surface-hydroxylated (0001) α-Al2O3 (areal density of bridging OH = 15.3 nm⁻²), C atom (in a molecule with no bond to the surface; bonded to 3 H and Si; one of 6 alike) of intact adsorbed SiMe3(NHSiMe3), θ = 0.73 nm⁻² by r2SCAN on r2SCAN+rVV10 geometries => Bader charge of C (ground state) -0.72 e, Bader charge of C (with the core hole, counting its charge) -1.42 e, adsorbate's gain of Bader electrons with the core hole (which overstates the charge transfer) 0.06, range of the initial-state C 1s shifts over the like atoms (highest less lowest) 0.12 eV
bare (111) slab of bixbyite-phase Y2O3, C atom (in C3H9Si; bonded to 3 H and Si; one of 2 alike) of reacted SiMe3Cl (split into C3H9Si (on O and Y) and Cl (on Y)), θ = 0.52 nm⁻² by r2SCAN on r2SCAN+rVV10 geometries (remark: other products may be lower) => Bader charge of C (ground state) -0.79 e, Bader charge of C (with the core hole, counting its charge) -1.43 e, adsorbate's gain of Bader electrons with the core hole (which overstates the charge transfer) 0.10, range of the initial-state C 1s shifts over the like atoms (highest less lowest) 0.11 eV